Calculated properties

rock-salt ThS, compare: mixture; LDA against the same mixture relaxed again; energy in LDA above the mixture of its competing phases -189 meV per atom